Calculated properties

| Crystal | Space group | System | Functional | Remark | Result |
|---|---|---|---|---|---|
| Mg5Se4Te | R3m | - | DFT-HSE06 | - | lowest optical-branch frequency at the BZ center (negative for an imaginary mode) 31.73 cm^-1 |
| Pb3STe4Zn2 | Cm | - | r²SCAN+SOC | - | calculated lowest direct band-gap energy E_dir 0.766 eV |
| Ag2Cl6GePb | R3 | - | DFT-PBEsol | without LO-TO splitting | highest optical phonon frequency at Γ 242 cm^-1 |
| IrSiY2 | Amm2 | +2% uniaxial strain along [001] | r²SCAN+SOC | - | volume 22.1 A^3/atom |
| Mo2PtRh | Pmmm | - | DFT-PBEsol | - | K0 300 GPa |
| Ga2SSeTe2Zn | P1 | - | DFT (LDA) | - | volume 25.2 A^3/atom |
| Au3KNa2P2 | R-3m | - | DFT-r2SCAN | - | formation enthalpy -0.52 eV per atom |
| Ga5In3N8 | P3m1 | - | DFT-PBEsol | - | calculated lowest direct band-gap energy E_dir 0.336 eV |
| AsBrTe | P63mc | on the lattice of TeAsCl | HSE06+D3 | - | lowest optical-branch frequency at the BZ center (negative for an imaginary mode) 27.75 cm^-1 |
| IrRh3 | Pm-3m | -3% uniaxial strain along [001] | DFT-r2SCAN | - | mass density 15.20 g/cc; avg. NN distance rNN 2.668 Å; min. Ir–1NN distance 2.668 Å; maximum first-shell bond length around iridium 2.721 Å; average lateral strain 0.989 % |
| S3Te2Zn5 | C2 | -1.5% uniaxial strain along [010] | DFT (LDA) | - | volume 21.7 A^3/atom |
| Te4TiZr | C2/m | -1.2% uniaxial strain along [100] | rVV10 | - | calculated E_gap 0.00 eV |
| GaS2Sb3Se2Te2 | Cm | - | HSE06+D3(BJ) | - | calculated E_gap 1.05 eV |
| Hf2SSe2Te | P3m1 | - | HSE06+D3(BJ) | - | volume 24.2 A^3/atom |
| Sc4PdNi2Cu | R-3m | - | DFT-PBEsol | - | K0 115 GPa |
| Ag2BScSe4 | I-4 | - | DFT-HSE06 | - | conduction-band effective mass 1.02 m₀ |